Computed values

Within r2SCAN, Si substituting for As in AlIn4P3As2 (space group Cm) (1 out of 6) (remark: doubtful) is found to have a substitution energy of 2.02 eV.

Within HSE06, the (100) surface of YRu2GeSi (space group I4mm) (4.2 Å film) is found to have a work function of 4.38 eV.

Li substituting for Ag in Ga9Ag2Mg3 (space group Immm) (dopant: Li, 25%) was studied in r2SCAN, where its density of states within about 0.4 eV of the Fermi level equals 0.259 states/eV per atom.

a (010)-oriented Al2O3 surface (space group C2/c) (8.6 Å thick film) was studied in optB86b-vdW, where its ionization potential equals 7.19 eV.